DFT results

Compound & Symmetry & Method & Remark & Formation energy [eV atom⁻¹] \\
\hline
InAl₃Ga₂PAs₅ & #8 & r2SCAN meta-GGA & - & -0.53 \\
Y₂PdGa & #225 & MACE-MPA-0 (machine-learned potential) & - & -0.73 \\
Zn3CdAs4O14 & P1 & r2SCAN meta-GGA & - & -1.48 \\
FeRh₂Ge & #139 & HSE06 hybrid DFT & doubtful: it includes the strain energy of another functional's geometry & -0.66 \\
HfCoNiIn & F-43m & DFT (PBEsol) & - & -0.35 \\
Ca₂Ag & #189 & GAM & doubtful: it includes the strain energy of another functional's geometry & -0.05 \\
FrRbK₂Br₂Cl₂ & #10 & HSE06 hybrid DFT & - & -1.96 \\
PdBiAs & #198 & SCAN+rVV10 & doubtful: it includes the strain energy of another functional's geometry & -0.25 \\
Ti₄C₂SbP & #187 & HSE06 hybrid DFT & doubtful: it includes the strain energy of another functional's geometry & -0.99 \\
Bi₆TeO₁₂ & #148 & r2SCAN+D3(BJ)-ATM & - & -1.31 \\
CePtZn & Pnma & PET-OMat-S (machine-learned potential) & - & -0.87 \\
MgNi2Pd2Ag4 & Immm & BEEF-vdW & - & -0.03 \\